Nb2N (P-31m), Ta migration by the vacancy mechanism, on Nb's site, paired with a vacancy of Nb
functional: RPBE on r2SCAN geometries
remark: not checked against measurements; activation energies built on it missed their lab check
migration barrier within the (001) plane: 3.30 eV
upper bound on the migration barrier for three-dimensional diffusion: 3.99 eV
highest saddle-point energy for solute jumps, relative to the most stable solute–vacancy pair: 3.30 eV

the W vacancy on Si/W-terminated C11b WSi2(110), ideal cut
functional: RPBE
remark: the same calculation in r2SCAN missed its lab check on pure metals' adatoms; its lowest form is Si vacancy plus Si on W's site; may not be converged with the cell's size; this ideal face wouldn't be stable in equilibrium
E_m (⊥ [-110]): 2.27 eV

NbC (Fm-3m), Cr migration by the vacancy mechanism, on Nb's site, paired with a vacancy of Nb
functional: RPBE on r2SCAN geometries
remark: not checked against measurements; the ideal crystal is unstable in this method; activation energies built on it missed their lab check
migration barrier in all three dimensions: 4.32 eV
highest saddle-point energy for solute jumps, relative to the most stable solute–vacancy pair: 2.90 eV

TaN (P-62m), Zr diffusion via vacancies, replacing tantalum, with a tantalum-site vacancy as its partner
functional: RPBE on r2SCAN geometries
remark: not checked against measurements; activation energies built on it missed their lab check
migration barrier within the (001) plane: 3.42 eV
upper bound on the migration barrier for three-dimensional diffusion: 3.70 eV
highest saddle-point energy for solute jumps, relative to the most stable solute–vacancy pair: 2.63 eV

W (Pm-3n), Hf migration by the vacancy mechanism, on W's site, paired with a vacancy of W
functional: optB86b-vdW on r2SCAN geometries
remark: not checked against measurements
energy barrier for migration parallel to [100]: 3.45 eV
upper bound on the migration barrier for three-dimensional diffusion: 3.69 eV
highest saddle-point energy for solute jumps, relative to the most stable solute–vacancy pair: 0.34 eV
E_b(solute–vacancy), with E_b > 0 for attraction: 0.54 eV

Ti3SiC2 (P63/mmc), Li diffusion via vacancies, replacing silicon, with a silicon-site vacancy as its partner
functional: RPBE on r2SCAN geometries
remark: not checked against measurements; activation energies built on it missed their lab check
migration barrier within the (001) plane: 0.84 eV
highest saddle-point energy for solute jumps, relative to the most stable solute–vacancy pair: 0.84 eV

diffusion of the pair of substitutional Al and a vacancy on Si sites in bulk fluorite NiSi2
functional: DFT (PBEsol)
remark: not checked against measurements
migration energy barrier: 1.31 eV

MoN (Pnma), Nb diffusion via vacancies, on the Mo site, paired with a V_Mo, axes b < c < a
functional: PBEsol on r2SCAN geometries
remark: not checked against measurements; the perfect host can distort, which makes this less sure; activation energies built on it missed their lab check
energy barrier for migration parallel to [010]: 3.27 eV
upper bound on the migration barrier for three-dimensional diffusion: 3.27 eV
highest saddle-point energy for solute jumps, relative to the most stable solute–vacancy pair: 2.74 eV

NbB2 (P6/mmm), Be diffusion via vacancies, replacing niobium, with a niobium-site vacancy as its partner
functional: RPBE on r2SCAN geometries
remark: not checked against measurements; activation energies built on it missed their lab check
migration barrier within the (001) plane: 5.06 eV
upper bound on the migration barrier for three-dimensional diffusion: 6.97 eV
highest saddle-point energy for solute jumps, relative to the most stable solute–vacancy pair: 5.06 eV

GaAs, migration of the Fe_Ga–Vac_Ga pair, path: the lowest for long-range travel, charge -3
functional: DFT (r2SCAN)
E_m: 1.91 eV

AuAl2 (Fm-3m), Na diffusion via vacancies, replacing aluminum, with an aluminum-site vacancy as its partner
functional: optB86b-vdW on r2SCAN geometries
remark: not checked against measurements; activation energies built on it missed their lab check
migration barrier in all three dimensions: 0.94 eV
highest saddle-point energy for solute jumps, relative to the most stable solute–vacancy pair: 0.09 eV

TiSi2 (Cmcm), Ru migration by the vacancy mechanism, on Ti's site, paired with a vacancy of Ti, axes a < c < b
functional: RPBE on r2SCAN geometries
remark: not checked against measurements; an upper bound; activation energies built on it missed their lab check
energy barrier for migration parallel to [100]: 4.01 eV
upper-bound migration barrier for diffusion in the (010) plane: 4.45 eV
highest saddle-point energy for solute jumps, relative to the most stable solute–vacancy pair: 3.32 eV

diffusion of the interstitial O along the coincidence interface of NiAl(110) with Ta-terminated WC-type TaN(0001), matched at 13:20 surface cells, rotated by 16.1°, TaN strained by 1.5% and -0.6%
functional: DFT (PBEsol)
remark: the same calculation in r2SCAN missed its lab check; an idealized interface
migration activation energy E_a,m parallel to [001]: 1.90 eV
migration activation energy E_a,m parallel to [1-10]: 1.90 eV
migration barrier along the easiest direction, referenced to bulk: 1.75 eV
migration barrier in the easiest direction minus the bulk's, plus the segregation energy: -0.73 eV

diffusion of the pair of substitutional Ti and a vacancy on Al sites in bulk L12 Al3Sc
functional: DFT (r2SCAN)
remark: not checked against measurements; not relaxed in its magnetic state
migration energy barrier: 1.16 eV

Ni2Al3 (P-3m1), Mg migration by the vacancy mechanism, starting from Mg on Ni's site and a vacancy of Ni, whose lowest pair has Mg moved to Al's site
functional: DFT (r2SCAN)
remark: not checked against measurements; an upper bound; activation energies built on it missed their lab check
migration barrier within the (001) plane: 2.42 eV
upper bound on the migration barrier for three-dimensional diffusion: 3.26 eV
highest saddle-point energy for solute jumps, relative to the most stable solute–vacancy pair: 1.49 eV

RhAl (Pm-3m), Ga migration by the vacancy mechanism, on Al's site, paired with a vacancy of Al
functional: DFT (r2SCAN)
remark: not checked against measurements; activation energies built on it missed their lab check
migration barrier in all three dimensions: 2.22 eV
highest saddle-point energy for solute jumps, relative to the most stable solute–vacancy pair: 1.81 eV

diffusion of the pair of substitutional In and a vacancy on Ni sites along the Σ5 (310)[001] symmetric tilt grain boundary in CsCl-type NiAl
functional: DFT (PBEsol)
remark: not checked against measurements; a lower path may exist
migration activation energy E_a,m parallel to [001]: 2.11 eV
migration barrier along the easiest direction, referenced to bulk: -0.50 eV
migration barrier in the easiest direction minus the bulk's, plus the segregation energy: -3.10 eV

TiC (Fm-3m), In migration by the interstitial mechanism
functional: DFT (r2SCAN)
remark: not checked against measurements
migration barrier in all three dimensions: 4.43 eV
solution energy at the highest saddle point, relative to bulk In: 13.64 eV
E_int − E_min, with E_int for the true interstitial and E_min for the lowest-energy form, on a host site: 3.12 eV
activation energy for migration as a true interstitial, with no stop on a host atom's site: 1.32 eV

diffusion of the pair of substitutional Ni and a vacancy on Al sites along the (112)[1-10] symmetric tilt grain boundary in θ-CuAl2
functional: DFT (PBEsol)
remark: not checked against measurements; the defect's lowest form includes an antisite, and might come apart; a path might leave an antisite behind; a lower path may exist
migration activation energy E_a,m parallel to [1-10]: 1.58 eV
migration activation energy E_a,m parallel to [11-1]: 1.58 eV
migration barrier along the easiest direction, referenced to bulk: 0.75 eV
migration barrier in the easiest direction minus the bulk's, plus the segregation energy: -1.57 eV

diffusion of the interstitial O along the coincidence interface of Al-terminated θ-CuAl2(001) with N-terminated WC-type TaN(0001), 3:15 lattice match, 15° rotation, strains of 0.1% and -3.7% in TaN
functional: DFT (PBEsol)
remark: the same calculation in r2SCAN missed its lab check; an idealized interface
migration activation energy E_a,m parallel to [010]: 2.10 eV
migration activation energy E_a,m parallel to [-100]: 2.10 eV
migration barrier along the easiest direction, referenced to bulk: 0.92 eV
migration barrier in the easiest direction minus the bulk's, plus the segregation energy: 0.09 eV

in-plane diffusion of the O interstitial within the (110) twin boundary in MnP-type NiSi
functional: RPBE
remark: not checked against measurements; some host atoms leave their sites in the lowest form
migration activation energy E_a,m parallel to [001]: 1.02 eV
migration activation energy E_a,m parallel to [1-10]: 1.02 eV
migration barrier along the easiest direction, referenced to bulk: 0.52 eV
migration barrier in the easiest direction minus the bulk's, plus the segregation energy: -0.13 eV

Ta2N (P-31m), interstitial Pt (Pt_i) diffusion
functional: DFT (r2SCAN)
remark: not checked against measurements
migration barrier within the (001) plane: 1.95 eV
upper bound on the migration barrier for three-dimensional diffusion: 3.49 eV
solution energy at the highest saddle point, relative to bulk Pt: 7.48 eV

NbSi2 (P6222), Rh migration by the interstitial mechanism
functional: RPBE on r2SCAN geometries
remark: not checked against measurements
energy barrier for migration parallel to [100]: 1.67 eV
migration barrier in all three dimensions: 2.05 eV
solution energy at the highest saddle point, relative to bulk Rh: 3.53 eV

alpha-Ta, migration of the Co_Ta–Vac_Ta pair, path: the lowest for long-range travel
functional: RPBE
E_m: 1.47 eV